Computed values

Formula & Case & Functional & Remark & Result \\
\hline
a free-standing (001) film of 6 cation layers cut from monoclinic (P21/c) Hf0.5Zr0.5O2 & Hf and Zr in alternate planes, 2×1 cell, bare, doped with 1 Ta for Hf and 1 N for O per 53 Å² cell, dopants in the middle layers & one-shot HSE06 on r2SCAN+rVV10 orbitals and geometries & not checked against measurements & solution energy for uptake of monoclinic TaON and release of monoclinic HfO$_{2}$ 0.526 eV per Ta \\
a free-standing (101) film of 6 cation layers cut from tetragonal (P42/nmc) ZrO2 & indexed on a 3.6 × 3.6 × 5.2 Å cell, bare, doped with 1 Ta for Zr and 1 N for O per 45 Å² cell, dopants in the second cation layer & r2SCAN on r2SCAN+rVV10 geometries & not checked against measurements & solution energy for uptake of monoclinic TaON and release of monoclinic ZrO$_{2}$ 0.420 eV per Ta; Δ(E$_{vac}$,near − E$_{vac}$,far) on doping (faces near to and far from the dopants) -0.81 eV \\